{"compound": "surface site with coordination number 5 on α-AlF3(01-12)", "system": "reaction AlCl2* + F* + SiCl4(g) → AlCl3* + SiFCl3(g) at a top Al atom (originally bonded to 5 F), 1.92 nm² supercell", "method": "r2SCAN+rVV10", "remark": "not checked against measurements; a state may be metastable", "reaction energy of the ligand's uptake [eV]": 1.21}
{"compound": "HF + SiHF2(OH) → SiF3(OH) + H2 (in water)", "system": "undissociated solutes at 1 mol L⁻¹ in pure water, no explicit solvent molecules", "method": "PBE0-D3(BJ)/SMD//B3LYP-D4", "remark": "checked against only a few measurements; the continuum hydrates HF too weakly", "Gibbs energy of reaction at 25 °C [kJ/mol]": -98.9}
{"compound": "amorphous InGaZnO4 (cooled at 270 K/ps)", "system": "Zn atom (with a share of the trapped electrons; neighbours O at 2.02, 2.04 and 2.19 Å; nearest metal Ga at 2.64 Å; 1.73 Å from the defect) at an O vacancy (charge 0; the missing O was bonded to 1 In, 2 Ga and 1 Zn; nearest metals Ga at 1.5 Å, Zn at 1.7 Å, Ga at 2.4 Å, In at 2.5 Å and In at 3.5 Å)", "method": "DFT-r2SCAN", "remark": "a learned potential made the glass", "gain of s electrons in the atom's sphere (relative to the same atom without the defect)": 0.05}
{"compound": "dissociation of Co(CH3NC(CH3)NCH2)(Me-amd)* into Co(Me-amd)* and CH3NC(CH3)NCH2* on Co/Si-terminated CoSi(100)", "system": "Me-amd: N,N'-dimethylacetamidinate", "method": "harmonic transition-state theory on rev-vdW-DF2", "remark": "this method missed its lab check on barriers; no saddle, and the path may rise further", "log10 of the forward rate constant in s⁻¹ (200 °C)": 7.9, "log10 of the forward rate constant in s⁻¹ (300 °C)": 8.7, "log10 of the forward rate constant in s⁻¹ (400 °C)": 9.3, "log10 of the backward rate constant in s⁻¹ (300 °C, per site at unit coverages)": 8.6}
{"compound": "gaseous SiHMe", "system": "name: hydrido(methyl)silicon", "method": "PBE0-D3(BJ)//ωB97X-D3(BJ)", "remark": "this method's mean absolute error is over its lab check's limit", "adiabatic electron affinity [eV]": 0.84}
{"compound": "4H-SiC", "system": "O_i-N_C pair, 4H polytype, charge -1, Cs symmetry, local vibrational mode: the 2nd highest of 2 found about its light atoms, mostly of atoms other than the defect's O and N, in a phonon gap", "method": "DFT-r2SCAN", "remark": "its lab check passed, but had no case like this; further local modes may be missing", "isotope shift of the harmonic wavenumber (¹⁸O in place of ¹⁶O at the defect's O) [cm-1]": -0.8, "isotope shift of the harmonic wavenumber (¹⁵N in place of ¹⁴N at the defect's N) [cm-1]": -1.5}
{"compound": "non-crystalline HfF4", "system": "ligand transfer F* + HCl → Cl* + HF, which hands Cl to a top Hf atom (originally bonded to 6 F), 1.39 nm² supercell", "method": "r2SCAN+rVV10", "remark": "not checked against measurements; one site of one small amorphous model", "adsorption energy before reaction (negative if bound) [eV]": -0.58, "reaction energy (from the separated reactants to the separated products) [eV]": 0.19, "reaction energy (from the separated reactants to the adsorbed products, before desorption) [eV]": -0.46, "desorption energy of the gaseous product [eV]": 0.64}
{"compound": "clean RuAl(110) slab", "system": "intact adsorbed Ru(EtCp)2, adsorbed at an areal density of 1.00/nm²", "method": "r2SCAN on r2SCAN+rVV10 geometries", "remark": "partly dissociated, with a bond stretched by over 18%; at best metastable, as a reacted form is lower", "work function with the adsorbate [eV]": 3.16}